DFT results

Formula, Symmetry, Theory, Result, lab value
NaCl-type tin monoselenide, -, r²SCAN+rVV10, elastic constant (C11) 146 GPa; elastic constant (C12) 11.2 GPa; elastic constant (C44) 19.5 GPa, -
ErCmS3, Cmcm, r²SCAN shifted to the HSE06 gap, refractive index at 589 nm (along a) 2.87; refractive index at 589 nm (along b) 2.78; refractive index at 589 nm (along c) 2.74, -
RbCeRhS3, "P21/m, no. 11", r²SCAN+rVV10, mean Bader basin volume (Rb) 27.0 Å³; mean Bader basin volume (Ce) 18.8 Å³; mean Bader basin volume (Rh) 18.0 Å³; mean Bader basin volume (S) 29.7 Å³, -
rubidium hexaiodopalladate (Rb2PdI6), "Fm-3m, no. 225", r²SCAN+rVV10, field gradient Vzz (Rb) 0.00 ×10²¹ V/m²; field gradient Vzz (Pd) 0.00 ×10²¹ V/m²; field gradient Vzz (I) 76.9 ×10²¹ V/m²; field gradient's asymmetry (I) 0.00; quadrupole coupling size (I) 1279 MHz; highest NQR line (I) 384 MHz, -
Eu2H3Cl, "P-3m1, no. 164", r²SCAN, mean Bader charge (Eu) 1.45 e; mean Bader charge (H) -0.68 e; mean Bader charge (Cl) -0.85 e, -
Pd2Ag3Au, "Cmmm, no. 65", r²SCAN, field gradient Vzz (Pd) 1.70 ×10²¹ V/m²; field gradient's asymmetry (Pd) 0.10; quadrupole coupling size (Pd) 27.1 MHz; highest NQR line (Pd) 8.11 MHz, -
La2RhPdP2, "P-6m2, no. 187", r²SCAN, plasma frequency 3.36 eV; rms Fermi velocity 5.87 ×10⁵ m/s; resistivity times mean free path 26.0 ×10⁻¹⁶ Ω m²; lowest plasma frequency 0.82 eV; highest plasma frequency 4.07 eV; resistivity times mean free path along best axis 17.7 ×10⁻¹⁶ Ω m², -
phosphorus (P), "P-3m1, no. 164", r²SCAN+rVV10, nearest neighbours (P–P) 2.25 Å, -
Y3MgRhIr2Zn2, "Amm2, no. 38", r²SCAN, calculated band gap with spin-orbit coupling 0.00 eV, -
MgZn2Rh3O8, "R-3m, no. 166", HSE, calculated band gap 0.00 eV, -
Rb3Mn2Cl9, "C2/c, no. 15", r²SCAN+U+rVV10, volume 26.2 Å³/atom, -
YSbTe, Pnma, r²SCAN+rVV10, "electrons per atom (filled shells, Y 4d) 2.0; electrons per atom (filled shells, Sb 5s) 1.7; band centre from the valence band top (filled shells, Sb 5s) -9.41 eV; electrons per atom (filled shells, Sb 5p) 3.4; band centre from the valence band top (filled shells, Sb 5p) -3.10 eV; electrons per atom (filled shells, Te 5s) 1.7", -
NbRhAl, P63/mmc, r²SCAN, shear modulus 61.7 GPa; Young's modulus 168 GPa; Poisson ratio 0.36; density 8.12 g/cm³; hydrostatic bulk modulus 196 GPa; universal anisotropy index 1.1, -
C7H3NO4Pb, "P21/c, no. 14", r²SCAN+rVV10, bulk over shear modulus 3.15; longitudinal sound speed 3.20 km/s; transverse sound speed 1.51 km/s; mean sound speed 1.70 km/s; Debye temperature 225 K; minimum lattice thermal conductivity 0.69 W/(m K), -
Ga2Sn2S5, "Pna21, no. 33", HSE, calculated least direct gap 2.40 eV; calculated band gap with spin-orbit coupling 2.27 eV; calculated least direct gap with spin-orbit coupling 2.36 eV, Ga2Sn2S5 (orthorhombic): band gap 2.02 eV
RbSn4S8, C2/m, r²SCAN+rVV10, interband ε2 (0.5 eV) 0.00; interband ε2 (0.75 eV) 0.01; interband ε2 (1 eV) 0.01; interband ε2 (1.25 eV) 0.00; interband ε2 (1.5 eV) 0.00; interband ε2 (2 eV) 0.00, -
cubic K2SiH6, Fm-3m, r²SCAN, "electrons per atom (filled shells, K 3p) 6.0; band centre from the valence band top (filled shells, K 3p) -13.17 eV; electrons per atom (filled shells, Si 3p) 2.8; band centre from the valence band top (filled shells, Si 3p) -3.83 eV; electrons per atom (filled shells, H 1s) 1.3; band centre from the valence band top (filled shells, H 1s) -2.39 eV", -
BaAg4Ge2, "Cmmm, no. 65", r²SCAN, permittivity at 633 nm (ε1) -3.0; permittivity at 633 nm (ε2) 12, -
SmPtAs, P63/mmc, r²SCAN, formation energy -1.41 eV/atom, -
Ca2MgMnSe4, "P2/m, no. 10", r²SCAN, volume 23.1 Å³/atom, -
Ba3Ge2Bi3, "C2/m, no. 12", r²SCAN+rVV10, permittivity at 633 nm (ε1) 1.7; permittivity at 633 nm (ε2) 14, -
C2H2Cu3I2N3, "P2/c, no. 13", r²SCAN+rVV10 shifted to the HSE06 gap, refractive index at long wavelengths 2.09; electronic permittivity 4.36; refractive index at 589 nm 2.17; birefringence at long wavelengths 0.125; birefringence at 589 nm 0.137; Abbe number 19, -
SmIrSb, "Pnma, no. 62", r²SCAN, bulk modulus 131 GPa, -
RbNaZn3O4, Cm, r²SCAN, r2SCAN gap without the coupling 1.79 eV, -